Simulation summary

Cs$_{2}$PbBe$_{2}$Se$_{4}$ in C2/m, no. 12
functional: r2SCAN+rVV10
volume: 27.9 Å³ per atom

Pd4In3Sn in Im-3m
functional: DFT (r2SCAN)
electrons per atom (filled shells, Sn 5s): 1.3
band centre from the Fermi level (filled shells, Sn 5s): -8.12 eV
electrons per atom (filled shells, Sn 5p): 2.6
band centre from the Fermi level (filled shells, Sn 5p): -4.01 eV

Ca$_{2}$CuO$_{2}$I in R$\bar{3}$m, no. 166
functional: r2SCAN shifted to the HSE06 gap
refractive index at 589 nm (across c): 2.11
refractive index at 589 nm (along c): 2.04

SrCu$_{4}$Ge$_{2}$ in Cmmm, no. 65
functional: DFT (r2SCAN)
unscreened plasma energy of free electrons: 6.18 eV
least unscreened plasma energy over polarisations: 5.72 eV
lowest plasmon: 14.09 eV
plasmonic quality −ε1/ε2 at 633 nm: 0.57
sunlight absorbed by an opaque piece: 37 %
daylight through a 10 nm film: 39 %